Computed values

Calculations on the point defect Nb_W (next to 10 Si) in ordered WGe0.5Si1.5 in Cmmm, #65 (site fraction 1/8) with PBE (remark: doubtful: it includes the strain energy of another functional's geometry) yield a substitution energy of -0.56 eV.
With PBEsol+D3(BJ), we obtain for the point defect Hg_In (site 3 of 4) in ordered InSe0.75S0.25 in P3m1, #156 (site fraction 1/16) (remark: doubtful: it includes the strain energy of another functional's geometry) a substitution energy of 1.00 eV.
With MACE-MPA-0 (machine-learned potential), we obtain for La substituting for Ce in CeB6 in Pm-3m (1 in 4) a substitution energy of -0.20 eV.
With r2SCAN, we obtain for Ta substituting for Nb in Zr2NbC2N in P-3m1 (1 in 4) a substitution energy of -0.13 eV.
With LDA, we obtain for the point defect Sb_Te (site 2 of 4) in PbSn4SeTe4 in Fmm2, #42 (site fraction 1/12) (remark: doubtful: it includes the strain energy of another functional's geometry) a substitution energy of 0.94 eV.
Calculations on Hg substituting for Al (site 1 of 2) in Li9Al4 in P-1 (1 in 8) with PBE+D3 (remark: doubtful: it includes the strain energy of another functional's geometry) yield a substitution energy of -0.29 eV.
With MACE-MPA-0 (machine-learned potential), we obtain for the point defect Sb_Mo in NbMoS2Se2 in P-6m2, #187 (site fraction 1/4) (remark: doubtful: it includes the strain energy of another functional's geometry) a substitution energy of 3.86 eV.
With PBE, we obtain for the point defect Ga_Si (site 7 of 8) in ordered Si0.5Ge0.5 in P21, #4 (site fraction 1/16) a substitution energy of 0.27 eV.